PBEsol+DMFT run on NbLiO₂ (No. 194), +1% (101̄0) biaxial strain finished: largest long-lived d-shell local moment in the paramagnetic state = 0.065 μ_B, maximum equal-time d-shell moment = 1.512 μ_B
PBEsol+DMFT run on Ru4SnN2O (P-6m2) finished: largest long-lived d-shell local moment in the paramagnetic state = 0.348 μ_B, maximum equal-time d-shell moment = 1.622 μ_B, mass enhancement m*/m = 1.336
PBEsol+DMFT run on Al₄Co₂Fe (No. 139) finished: largest long-lived d-shell local moment in the paramagnetic state = 0.179 μ_B, maximum equal-time d-shell moment = 1.633 μ_B, mass enhancement m*/m = 1.393
PBEsol+DMFT run on L12 Ni₃Cr, +2% axial strain in the [001] direction finished: largest long-lived d-shell local moment in the paramagnetic state = 2.726 μ_B, maximum equal-time d-shell moment = 3.219 μ_B
PBEsol+DMFT run on NiS₂ (No. 164), at the lattice parameters of NiSe₂ finished: largest long-lived d-shell local moment in the paramagnetic state = 0.093 μ_B, maximum equal-time d-shell moment = 1.119 μ_B, mass enhancement m*/m = 1.142
PBEsol+DMFT run on Al₂CuRh₃ (No. 123) finished: largest long-lived d-shell local moment in the paramagnetic state = 0.060 μ_B, maximum equal-time d-shell moment = 1.139 μ_B, mass enhancement m*/m = 1.114
PBEsol+DMFT run on Ti₂Ba₃O₆ (No. 139) finished: largest long-lived d-shell local moment in the paramagnetic state = 0.257 μ_B, maximum equal-time d-shell moment = 1.305 μ_B, mass enhancement m*/m = 1.390
PBEsol+DMFT run on ZrMoC2 (P63/mmc) finished: largest long-lived d-shell local moment in the paramagnetic state = 0.000 μ_B, maximum equal-time d-shell moment = 1.719 μ_B, mass enhancement m*/m = 1.033
PBEsol+DMFT run on TiTaNb (I4mm) finished: largest long-lived d-shell local moment in the paramagnetic state = 0.242 μ_B, maximum equal-time d-shell moment = 1.748 μ_B, mass enhancement m*/m = 1.124
PBEsol+DMFT run on VTlK₂Se₄ (No. 121), -1% axial strain in the [001] direction finished: largest long-lived d-shell local moment in the paramagnetic state = 0.035 μ_B, maximum equal-time d-shell moment = 1.738 μ_B
PBEsol+DMFT run on ScFe (Pm-3m) finished: largest long-lived d-shell local moment in the paramagnetic state = 1.218 μ_B, maximum equal-time d-shell moment = 2.080 μ_B, mass enhancement m*/m = 2.180
PBEsol+DMFT run on NbO (No. 221), +3% equibiaxial strain in (110), other strain components zero finished: largest long-lived d-shell local moment in the paramagnetic state = 0.141 μ_B, maximum equal-time d-shell moment = 1.593 μ_B, mass enhancement m*/m = 1.148
PBEsol+DMFT run on Ga₃Pd₂Sc₃Si (No. 189) finished: largest long-lived d-shell local moment in the paramagnetic state = 0.000 μ_B, maximum equal-time d-shell moment = 0.761 μ_B, mass enhancement m*/m = 1.003
PBEsol+DMFT run on In₂AgNi (No. 164) finished: largest long-lived d-shell local moment in the paramagnetic state = 0.041 μ_B, maximum equal-time d-shell moment = 0.944 μ_B, mass enhancement m*/m = 1.110
PBEsol+DMFT run on full-Heusler AlFeCo₂, -0.75% axial strain in the [111] direction finished: largest long-lived d-shell local moment in the paramagnetic state = 2.559 μ_B, maximum equal-time d-shell moment = 2.773 μ_B
PBEsol+DMFT run on La2NiZn (Amm2), -1.5% biaxial strain in the (001) plane finished: largest long-lived d-shell local moment in the paramagnetic state = 0.035 μ_B, maximum equal-time d-shell moment = 1.012 μ_B, mass enhancement m*/m = 1.056
PBEsol+DMFT run on MgNbRuIr (F-43m) finished: largest long-lived d-shell local moment in the paramagnetic state = 0.058 μ_B, maximum equal-time d-shell moment = 1.692 μ_B
PBEsol+DMFT run on Ti₆O (No. 162), -2% (112̄0) biaxial strain finished: largest long-lived d-shell local moment in the paramagnetic state = 0.125 μ_B, maximum equal-time d-shell moment = 1.651 μ_B, mass enhancement m*/m = 1.233
PBEsol+DMFT run on VFeO₄ (No. 22) finished: largest long-lived d-shell local moment in the paramagnetic state = 4.499 μ_B, maximum equal-time d-shell moment = 4.554 μ_B
PBEsol+DMFT run on Mn2CoSn (F-43m), -1.2% uniaxial strain along [111] finished: largest long-lived d-shell local moment in the paramagnetic state = 3.546 μ_B, maximum equal-time d-shell moment = 3.699 μ_B
PBEsol+DMFT run on NiO2 (P63mc), -1.5% biaxial strain in the (0001) plane finished: largest long-lived d-shell local moment in the paramagnetic state = 0.000 μ_B, maximum equal-time d-shell moment = 1.185 μ_B
PBEsol+DMFT run on ZnNiRhCa₂ (No. 44), external pressure of 3 GPa finished: largest long-lived d-shell local moment in the paramagnetic state = 0.051 μ_B, maximum equal-time d-shell moment = 0.939 μ_B, mass enhancement m*/m = 1.131
PBEsol+DMFT run on YRhTe (F-43m) finished: largest long-lived d-shell local moment in the paramagnetic state = 0.000 μ_B, maximum equal-time d-shell moment = 1.094 μ_B
PBEsol+DMFT run on PbVO₂ (No. 166) finished: largest long-lived d-shell local moment in the paramagnetic state = 1.945 μ_B, maximum equal-time d-shell moment = 2.157 μ_B